{"compound": "the aqueous cleavage of the Si-O bond of SiH-O at a corner of the cage Si4O6, whose other corners bear H (a cluster model of hydrogen silsesquioxane) by HF with H3O⁺", "system": "3 further explicit waters, etchant at 1 mol/L, its parts already together, associative path", "method": "ωB97M-V/SMD//B3LYP-D4", "remark": "this method missed its lab check", "ΔEel(separated reactants → reactant complex) [kJ mol⁻¹]": -23.8, "relative electronic energy of TS1 (Si–F formation and H transfer, separated reactants set to zero) [kJ mol⁻¹]": -20.3, "electronic energy of INT (adduct) relative to infinitely separated reactants [kJ mol⁻¹]": -32.3, "TS2 electronic energy referenced to the free reactants (Si-O bond-breaking step involving 2 H transfers) [kJ mol⁻¹]": -25.0, "ΔE_elec of the product complex vs. separated reactants [kJ mol⁻¹]": -115.5}
{"compound": "reaction [Sn(H2PO4)(H2O)4]⁺ ⇌ [Sn(HPO4)(H2O)3] + H2O + H⁺ in aqueous solution", "system": "ligand, in any protonation state: phosphate", "method": "r²SCAN-D4/SMD//B3LYP-D4 with 12 explicit outer waters", "remark": "the same calculation in ωB97M-V/SMD missed its lab check; the method's mean absolute error on like measurements is 2.6 log units", "pKa (25 °C)": -0.5}
{"compound": "*Mo(CH3)Cl → *Mo(CH3) + *Cl over Mo(110)", "method": "RPBE//rev-vdW-DF2", "remark": "an earlier saddle may be higher", "Ea from the adsorbed reactant [eV]": 0.47}
{"compound": "Si", "system": "Cr interstitial (Cr_i), charge +1, spin 5/2, about Td symmetry, nucleus: Si with 4 Si at 2.35 to 2.36 Å, 4.53 Å from the atom with the most spin, mean of 12 alike", "method": "PBEsol on HSE06 geometries", "spin-up minus spin-down electron count in the atom's Voronoi cell [electrons]": 0.011}
{"compound": "splitting of Ti(NH)F4* into TiF4* + NH* on the mixed nitrogen/titanium-terminated TiN(100) surface", "method": "r²SCAN+rVV10//rev-vdW-DF2", "remark": "the same calculation in rev-vdW-DF2 missed its lab check; the barrier may be too low, as DFT didn't follow the whole path", "Ea from the adsorbed reactant [eV]": 2.38}
{"compound": "a free-standing (110) film of 4 cation layers cut from non-polar orthorhombic (Pbcn) ZrO2", "system": "indexed on a 5.0 × 5.6 × 5.2 Å cell, with 2 H2O taken up on each face per 39 Å² cell", "method": "r²SCAN on r²SCAN+rVV10 geometries", "remark": "not checked against measurements", "polymorph energy of the bulk from which the slab was cut, measured from the monoclinic (P21/c) bulk [meV per cation]": 125.9}
{"compound": "bare Cu(111)", "system": "reaction C4H4N* + H2O → pyrrole + OH* at a full inhibitor layer of pyrrole (bound by pyrrole → C4H4N* + ½ H2; 4.0 per nm²), 1.48 nm² cell", "method": "r²SCAN+rVV10", "remark": "this method missed its lab check on layers' densities and losses; includes a rearrangement of the surface", "activation barrier from the adsorbed state [eV]": 0.29}
{"compound": "gaseous Y(NH2)2", "system": "name: diamidoyttrium", "method": "ωB97M-V//ωB97X-D3(BJ)", "Y 5s contribution to the orbital occupied by the extra electron at the optimized anion geometry [%]": 68, "Y 4d contribution to the orbital occupied by the extra electron at the optimized anion geometry [%]": 9, "share of the attached electron's orbital in the relaxed anion not accounted for by the isolated atoms' occupied shells [%]": 19, "rms radius of the anion orbital holding the extra electron after geometry relaxation [Å]": 2.9}
{"compound": "gas-phase dissociative ionization e⁻ + PtMe2 → PtMe⁺ + CH3 + 2 e⁻", "method": "r²SCAN-D4//ωB97X-D3(BJ)", "remark": "not checked against measurements; lacks the spin-orbit correction", "thermochemical threshold at 0 K [eV]": 11.92}
{"compound": "polar orthorhombic HfO2 (space group 29) with cation-site Cd at 6.25% and compensating O vacancies on 3.12% of the O sublattice", "system": "no applied stress, one quasirandom Hf30Cd2O62 supercell, lowest-energy route found for polarity inversion of 32 f.u., path unconstrained", "method": "HSE06 on r²SCAN+rVV10 geometries", "calculated energy gap (at the transition state) [eV]": 4.66}
{"compound": "F adatom on Co(0001)", "method": "RPBE", "nearest Co neighbor distance at the minimum-energy binding site [Å]": 2.10, "vertical distance above the outermost atom of the clean surface, at the minimum-energy site [Å]": 1.52, "net atomic charge from Bader analysis at the most stable site [e]": -0.70, "abs(ms) of the adatom from Hirshfeld partitioning, lowest-energy adsorption site [Bohr magnetons]": 0.11, "hcp−fcc hollow-site energy difference [eV]": -0.091}
{"compound": "the gas-phase dissociation IrCp(cod)⁻ → Ir(cod) + Cp⁻", "system": "cod: 1,5-cyclooctadiene", "method": "ωB97M-V//ωB97X-D3(BJ)", "remark": "not checked against measurements; the ion is at best metastable", "energy of dissociation at 0 K [eV]": 2.53}
{"compound": "the aqueous cleavage of the Si-N bond of Si(NH2)3-NHBH2 (a cluster model of SiBN) by F⁻", "system": "3 further explicit waters, etchant at 1 mol/L, associative path", "method": "LC-ωPBE-D3(BJ)/SMD//B3LYP-D4", "remark": "this method missed its lab check; ωB97M-V's Si-N barriers are far below those from measured etch rates", "largest free energy barrier at 25 °C measured from the reactants or any preceding minimum [kJ mol⁻¹]": 119.1, "log10 of the per-bond transition state theory rate in s⁻¹ at 25 °C in 1 M etchant": -8.1}
{"compound": "amorphous Si2N2O slab bearing NH2 (1.7 nm⁻²), OH (3.4 nm⁻²) and NH (3.4 nm⁻²)", "system": "reaction O-H* + AsH3 → O-AsH2* + H2, in-plane cell area 1.18 nm²", "method": "r²SCAN+rVV10", "remark": "one patch of a glass that a learned potential made; the slab has a lower form", "H-H separation at the saddle point (bond formed in the reaction) [Å]": 1.36, "dTS(As–O) of the bond formed in the reaction [Å]": 2.01, "dTS(O–H) of the bond cleaved in the reaction [Å]": 1.04, "dTS(As–H) of the bond cleaved in the reaction [Å]": 2.04, "lower bound on the imaginary frequency along the reaction coordinate at the transition state [cm-1]": 612}
{"compound": "α-Al2O3", "system": "P at the O position (PO), total magnetic moment 1 μB for q = 0 and 0 μB for q = -1", "method": "HISS", "remark": "such values missed their lab check", "emission FWHM at 0 K for electron capture in charge state 0 [eV]": 0.75, "PL FWHM (0 K, hole capture, initial charge -1) [eV]": 0.73}
{"compound": "gas-phase dissociation GaCl3(SMe2) → GaCl2(SMe2) + Cl", "method": "ωB97M-V//ωB97X-D3(BJ)", "remark": "not checked against measurements", "dissociation energy at 0 K [eV]": 4.39}